Calculated properties

DFT-PBEsol run on CaNi2O4 (I41/a), +3.6% biaxial strain in the (001) plane finished: a-axis lattice constant = 5.810 Å, c = 9.264 Å, density = 4.704 g/cm³, mean distance to the closest neighbouring atom = 1.901 Å, minimum distance from Ca to its nearest neighbors = 2.440 Å, longest Ca bond length in the first coordination shell = 2.514 Å
DFT-PBE run on Co2Cu7P3 (P-3c1) finished: a-axis lattice constant = 6.606 Å, c = 7.961 Å
DFT-PBE run on HfSiC2 (P63mc), +1.5% isotropic strain within the (0001) plane finished: a-axis lattice constant = 3.358 Å, c = 11.10 Å, density = 7.067 g/cm³, mean distance to the closest neighbouring atom = 1.985 Å, minimum distance from C to its nearest neighbors = 1.899 Å, longest C bond length in the first coordination shell = 2.213 Å
DFT (r2SCAN) run on YAlS3 (Pm-3m), under an applied pressure of 2.5 GPa finished: a-axis lattice constant = 4.565 Å, density = 3.701 g/cm³, mean distance to the closest neighbouring atom = 2.472 Å, closest interatomic contact involving aluminum = 2.283 Å